DFT results

infinite-layer SrCuO2, F incorporated on the O sublattice, 1 in 16 by HSE06 (remark: doubtful: it includes the strain energy of another functional's geometry) -> substitutional energy -2.0 eV
monoclinic Ca2MnSbO6 (No. 11), Pt incorporated on the Mn sublattice, 1 in 4 by PBEsol (remark: not the ground state) -> substitutional energy 3.9 eV
Ti3Ta3V2C4 (P3m1), Mo substituting for Ta (site 2 of 3), 1 in 12 by PBEsol -> substitutional energy 1.2 eV
orthorhombic Cd4STe3 (No. 25), Sb incorporated on the Cd sublattice (next to 4 Te), 1 in 16 by PBEsol (remark: doubtful) -> substitutional energy 2.3 eV
cubic Cs2LiBiCl6 (No. 225), Pb incorporated on the Bi sublattice, 1 in 4 by SevenNet-0 (machine-learned potential) -> substitutional energy 0.2 eV
rhombohedral Sc2GaAl2N5 (No. 160), Cd incorporated on the Al sublattice (site 2 of 2), 1 in 8 by HSE06 (remark: doubtful: it includes the strain energy of another functional's geometry) -> substitutional energy 6.6 eV
tetragonal Ba2CaAu (No. 123), Cu incorporated on the Au sublattice, 1 in 8 by r2SCAN -> substitutional energy 1.8 eV
orthorhombic La5As4S (No. 69), Al incorporated on the As sublattice (site 1 of 2), 1 in 12 by r2SCAN -> substitutional energy 4.0 eV
LiNbO3-type zinc metagermanate, Rh incorporated on the Zn sublattice, 1 in 8 by AM05 (remark: doubtful: it includes the strain energy of another functional's geometry) -> substitutional energy 3.0 eV
Ag3PS4 (Pmn21), Zr substituting for Ag (site 1 of 2), 1 in 12 by LDA (remark: doubtful: it includes the strain energy of another functional's geometry) -> substitutional energy -1.2 eV
tetragonal InGaAl2P4 (No. 121), Zn incorporated on the Al sublattice, 1 in 16 by PBEsol -> substitutional energy 1.4 eV
tetragonal ScAg5 (No. 123), Cu incorporated on the Ag sublattice (next to 10 Ag), 1 in 20 by MACE-MPA-0 (machine-learned potential) -> substitutional energy 0.4 eV
PtCu3 (I4/mmm), Au substituting for Cu (site 2 of 2), 1 in 24 by optB88-vdW (remark: doubtful: it includes the strain energy of another functional's geometry) -> substitutional energy 0.4 eV
half-Heusler GdNiSb, Co incorporated on the Ni sublattice, 1 in 8 by PBEsol -> substitutional energy 0.9 eV
tetradymite-type Sb2SeTe2 (No. 166), Ge incorporated on the Se sublattice, 1 in 7 by r2SCAN+rVV10 -> substitutional energy 1.9 eV
hexagonal PdIn (No. 191), Tl incorporated on the In sublattice (site 2 of 2), 1 in 18 by PET-OMat-S (machine-learned potential) -> substitutional energy 0.7 eV